Computed values

## ZnHg2Rb3F9 [P-3m1, trigonal]
r²SCAN results
field gradient Vzz (Hg): -0.83 ×10²¹ V/m²
field gradient's asymmetry (Hg): 0.00
quadrupole coupling size (Hg): 7.81 MHz
highest NQR line (Hg): 3.90 MHz

## SrIr3Ge7 [R-3c]
r²SCAN results
field gradient Vzz (Ir): 6.94 ×10²¹ V/m²
field gradient's asymmetry (Ir): 0.66

## In2Ir3S2 [R-3m, rhombohedral]
r²SCAN results
field gradient Vzz (Ir): -4.50 ×10²¹ V/m²
field gradient's asymmetry (Ir): 0.36
quadrupole coupling size (Ir): 88.7 MHz
highest NQR line (Ir): 45.3 MHz

## IrRuZr6 [I4/mmm, tetragonal]
r²SCAN results
field gradient Vzz (Ir): -2.81 ×10²¹ V/m²
field gradient's asymmetry (Ir): 0.00

## Ca4Mg3Ir2 [C2/m]
r²SCAN results
field gradient Vzz (Ir): -11.1 ×10²¹ V/m²
field gradient's asymmetry (Ir): 0.94
quadrupole coupling size (Ir): 220 MHz
highest NQR line (Ir): 125 MHz

## Fe2Pt2Cu3 [C2/m]
r²SCAN results
field gradient Vzz (Pt): -6.19 ×10²¹ V/m²
field gradient's asymmetry (Pt): 0.74

## PtScB4 [Pbam, orthorhombic]
r²SCAN results
field gradient Vzz (Pt): 6.01 ×10²¹ V/m²
field gradient's asymmetry (Pt): 0.20

## AgPt2Sr2 [Immm, orthorhombic]
r²SCAN results
field gradient Vzz (Pt): 29.8 ×10²¹ V/m²
field gradient's asymmetry (Pt): 0.94